DFT results

[transition-state theory on r2SCAN+rVV10] H-terminated Si(001)-(2×1) except at the reaction site, reaction SiH3* + H* → SiH2* + H2(g) (elimination from an adsorbed fragment; the group's H leaves with the other site's H) at the two atoms of one dimer (Si-SiH3 and Si-H), lateral cell area of 2.36 nm² (remark: not checked against measurements): log10 of the rate constant of crossing the barrier in s⁻¹ (400 °C) = -5.5, log10 of the rate constant of crossing the barrier in s⁻¹ (600 °C) = -0.8, log10 of the rate constant of crossing the barrier in s⁻¹ (800 °C) = 2.1, log10 of the rate constant of crossing the barrier in s⁻¹ (1000 °C) = 4.1
[transition-state theory on HSE06-D3(BJ)//r2SCAN+rVV10] α-cristobalite SiO2(101) with single silanols (one OH per surface Si) at 4.9 per nm², reaction O-SiH2(NEt2)* + H2O + H2O → O-SiH2(OH)* + HNEt2 + H2O (co-reactant's ligand exchange; following O-H* + SiH2(NEt2)2 → O-SiH2(NEt2)* + HNEt2; the grafted Si is bonded to one O of the surface), lateral cell area of 1.63 nm² (remark: r2SCAN+rVV10 missed its lab check on barriers; a higher saddle may lie on the way): log10 of the rate constant of crossing the barrier in s⁻¹ (from the adsorbed state, 100 °C) = -2.7, log10 of the rate constant of crossing the barrier in s⁻¹ (from the adsorbed state, 200 °C) = 0.2, log10 of the rate constant of crossing the barrier in s⁻¹ (from the adsorbed state, 300 °C) = 2.0, log10 of the rate constant of crossing the barrier in s⁻¹ (from the adsorbed state, 400 °C) = 3.3
[transition-state theory on r2SCAN+rVV10] clean Si(001)-(2×1) surface with a nearby Ge atom in the nearest equivalent top site without a bond to the reaction site, reaction PH3(g) → PH2* + H* (dissociative adsorption) at the two atoms of one dimer (bare Si and bare Si), lateral cell area of 2.36 nm² (remark: this method missed its lab check on barriers; the adsorbed state is at another site): log10 of the rate constant of crossing the barrier in s⁻¹ (from the adsorbed state, 400 °C) = 7.1, log10 of the rate constant of crossing the barrier in s⁻¹ (from the adsorbed state, 600 °C) = 8.4, log10 of the rate constant of crossing the barrier in s⁻¹ (from the adsorbed state, 800 °C) = 9.2, log10 of the rate constant of crossing the barrier in s⁻¹ (from the adsorbed state, 1000 °C) = 9.7
[transition-state theory on r2SCAN+rVV10] hydroxylated HfO2 (monoclinic) (-111), 2.3 terminal + 2.3 bridging OH/nm^2, reaction O-Hf(NEtMe)3* → O-HfH(NEtMe)2* + MeN=CHMe (β-hydride elimination; following O-H* + Hf(NEtMe)4 → O-Hf(NEtMe)3* + HNEtMe; the grafted Hf is bonded to two O of the surface), lateral cell area of 1.31 nm² (remark: not checked against measurements; the products lie above the transition state): log10 of the rate constant of crossing the barrier in s⁻¹ (100 °C) = -12.5, log10 of the rate constant of crossing the barrier in s⁻¹ (200 °C) = -7.1, log10 of the rate constant of crossing the barrier in s⁻¹ (300 °C) = -3.5, log10 of the rate constant of crossing the barrier in s⁻¹ (400 °C) = -1.0
[transition-state theory on r2SCAN+rVV10] Si3N4 (amorphous, surface F: 4.3 nm⁻², surface NH: 4.3 nm⁻²), etch step (*N)2SiF2 + HF(g) + NH3(g) → (*N)SiF3 + *NH + NH3(g) (HF breaking the Si-N back bond, with NH3 as the proton's relay; once the site has reacted with 1 HF), reacting Si: initial d(Si-F) = 1.58, 1.58 Å, d(Si-N) = 1.72, 1.74 Å, 1.72 Å bond broken, 1.16 nm² supercell (remark: this method missed its lab check on barriers; a higher saddle may lie on the way; a lower adsorbed state, with the proton already passed, may exist; its edge-sharing tetrahedra may be unusually reactive; one patch of a glass that a learned potential made; one site of one small amorphous model; the surface is metastable, as it has a lower form): log10 of the rate constant of crossing the barrier in s⁻¹ (from the adsorbed state, 25 °C) = -0.4, log10 of the rate constant of crossing the barrier in s⁻¹ (from the adsorbed state, 250 °C) = 4.9, log10 of the rate constant of crossing the barrier in s⁻¹ (from the adsorbed state, 600 °C) = 7.8
[transition-state theory on r2SCAN+rVV10] H-terminated Ge(110) (one H per surface Ge atom), etch step (*Ge)(*GeH)2GeH + H2O(g) + NH3(g) → (*Ge)(*GeH)2Ge(OH) + H2(g) + NH3(g) (H2O replacing H, with NH3 as the proton's relay), 1.36 nm² slab model (remark: this method missed its lab check on barriers): log10 of the rate constant of crossing the barrier in s⁻¹ (from the adsorbed state, 25 °C) = -13.1, log10 of the rate constant of crossing the barrier in s⁻¹ (from the adsorbed state, 250 °C) = -3.3, log10 of the rate constant of crossing the barrier in s⁻¹ (from the adsorbed state, 600 °C) = 1.8